In the lab, HfSi2 (Cmcm) shows a work function of 4.51 eV (298 K).
Task: estimate the DFT-PBEsol result for the (11-20) surface of HfSi2 (P6222) (10.6 Å film).
Answer: workfunction 3.58 eV

Q: What does DFT-HSE06 give for orthorhombic AsRhS (0 1 0) (Pca2₁) (t_film = 5.8 Å)?
A: The E_surf is 1.47 J/m^2.

Task: estimate the PBEsol+SOC result for Mo substituting for Ge (6-fold site) in Ge3N4 (I41/amd) (1 in 12) (remark: doubtful: the moment doesn't fit the electron count, so bands are partly filled on this k-mesh).
Answer: M_tot per cell 1.773 μB, largest local magnetic moment (spin contribution) 1.337 μB and maximum absolute site-resolved orbital moment m_orb 0.057 μB

Task: estimate the DFT-r2SCAN result for L21 Fe₂GaTi (1 1 0) (t_film = 4.1 Å).
Answer: total magnetic moment per atom 0.66 μB per atom

Task: estimate the DFT-r2SCAN result for NiRu3Co4Si3Ge (Pm) (remark: doubtful: the cell and its end members may not have kept one structure).
Answer: E_mix (ref. Ru₄Co₄Si₃Ge and Ni₄Co₄Si₃Ge, both Pm) 27.24 meV atom⁻¹

Task: estimate the DFT (LDA) result for tetragonal Ca₄Sr₃Zn (1 1 0) (P4/mmm) (t_film = 5.5 Å) (remark: doubtful).
Answer: workfunction 1.48 eV

Task: estimate the HISS result for a neutral Hf-on-Nb antisite in HfNb2B4 (Immm) (35-atom cell).
Answer: average DOS within approximately ±0.4 eV of the Fermi level 0.132 states/eV per atom

Task: estimate the DFT-HSE06 result for a neutral Si vacancy (site 3 of 9) in SnGe4Si9 (R3m) (42-atom cell) (remark: doubtful: a label or description may not fit the structure that was computed).
Answer: average DOS within approximately ±0.4 eV of the Fermi level 0.119 states/eV per atom

Task: estimate the TASK result for monoclinic CdHgS₄Sn₂ (P2/m).
Answer: average DOS within approximately ±0.4 eV of the Fermi level 0.168 states/eV per atom

Q: What does WC give for tetragonal BaCuMg (P4/nmm) (remark: doubtful: it relaxed to a cell whose proportions differ from the given one's by over 8%)?
A: The average DOS within approximately ±0.4 eV of the Fermi level is 0.711 states/eV per atom.

Task: estimate the rVV10 result for a neutral Te vacancy in Nb2Se3Te (P-6m2) (36-atom cell).
Answer: average DOS within approximately ±0.4 eV of the Fermi level 0.721 states/eV per atom

Q: What does DFT-r2SCAN give for a gallium substitutional on titanium (Ga_Ti) in beta-Ba₂O₄Ti (1 of 4 replaced)?
A: The calculated largest gap near E_F is 3.744 eV and the calculated energy separation between the highest filled and lowest empty states is 0.802 eV.

Task: estimate the DFT-r2SCAN result for a film, in (101̄0) orientation, of MoSiV (~12 Å thick, indexed on the ordered crystal's axes).
Answer: workfunction 4.62 eV

Task: estimate the DFT-r2SCAN result for Hf substituting for Zr in ZrTiAu6 (C2/m) (1 in 4).
Answer: average DOS within approximately ±0.4 eV of the Fermi level 0.589 states/eV per atom

Task: estimate the DFT-PBEsol result for monoclinic Sc₃SiTe₂ (0 1 0) (C2/m) (t_film = 12.0 Å).
Answer: calculated E_g 0.00 eV

Task: estimate the DFT-HSE06 result for orthorhombic BrClCu₂I₂O₄Sr₄ (Amm2) (remark: doubtful: it includes the strain energy of another functional's geometry).
Answer: formation energy per atom -1.98 eV/atom

Q: What does DFT-HSE06 give for Ir4ZnSn7 (Fd-3m) (far pair) (remark: doubtful: it includes the strain energy of another functional's geometry)?
A: The pair association energy (negative favors association) is -0.086 eV.

Task: estimate the DFT-r2SCAN result for orthorhombic CrV (1 1 0) (Imma) (t_film = 7.0 Å).
Answer: average DOS within approximately ±0.2 eV of the Fermi level 0.936 states/eV per atom

Q: What does r2SCAN+rVV10 give for a nickel substitutional on palladium (Ni_Pd) (12-fold site) in tetragonal AlPd₅Y (P4/mmm) (1 of 20 replaced)?
A: The average DOS within approximately ±0.4 eV of the Fermi level is 0.478 states/eV per atom.

Task: estimate the optB86b-vdW result for an iron substitutional on copper (Fe_Cu) in cubic CuPd₇ (Fm3̄m) (1 of 4 replaced).
Answer: spin polarisation of the electronic states near the Fermi level -10.26 % and largest local magnetic moment (spin contribution) 3.318 μB

Q: What does r2SCAN+SOC give for B2 RuV (Pm3̄m)?
A: The average DOS within approximately ±0.4 eV of the Fermi level is 1.577 states/eV per atom.

Measurements on CrO4Sr (P21/c) find a band gap of 2.44 eV.
Task: estimate the rVV10 result for orthorhombic CrO₄Sr (Imma).
Answer: calculated E_g 2.72 eV

Q: What does DFT-r2SCAN give for a neutral vacant fluorine site (Va_F) (next to 1 Al and 1 Co) in trigonal Al₂CoF₉ (P3̄m1) (calculated in a cell of 36 atoms)?
A: The average outward displacement of the defect's nearest neighbors is 0.167 Å and the largest host-atom relaxation distance is 0.401 Å.

Task: estimate the SevenNet-l3i5 (machine-learned potential) result for neutral silver on the rhodium site (Ag_Rh) in rhombohedral AgBa₈Rh₃ (R3̄m) (24-atom cell, μ_i = μ_i(pure element)) (remark: doubtful: it relaxed to a cell whose proportions differ from the given one's by over 8%).
Answer: E_form 0.27 eV